Simulation summary

[DFT (r2SCAN)] CaIn2O4 (space group Pnma, no. 62): heat of formation = -2.3 eV/atom
[r2SCAN+U+rVV10] CoO6SbSr2 (space group C2/m, no. 12): heat of formation = -2.3 eV/atom
[r2SCAN+rVV10] Al3Ru2 (space group I4/mmm, no. 139): heat of formation = -0.8 eV/atom
[DFT (r2SCAN)] AgCr2Te4 (space group Fd-3m): heat of formation = -0.4 eV/atom
[r2SCAN+rVV10] AlMn4V3 (space group Pmmm, no. 47): heat of formation = -0.3 eV/atom
[r2SCAN+rVV10] NaCuSe2 (space group P21/c): heat of formation = -0.6 eV/atom
[DFT (r2SCAN)] AlV (space group P4/mmm, no. 123): heat of formation = -0.3 eV/atom
[DFT (r2SCAN)] zinc-blende GaAs (space group F-43m): heat of formation = -0.5 eV/atom; vs experiment: formation enthalpy = -71 kJ/mol (298 K)
[r2SCAN+U] Mg3NiO4 (space group I4/mmm, no. 139): heat of formation = -2.6 eV/atom
[DFT (r2SCAN)] AuF6Ni (space group P-1, no. 2): heat of formation = -1.5 eV/atom
[DFT (r2SCAN)] SrGeTeO6 (space group P312): heat of formation = -2.0 eV/atom
[DFT (r2SCAN)] In2Na3Sn (space group P21/m, no. 11): heat of formation = -0.2 eV/atom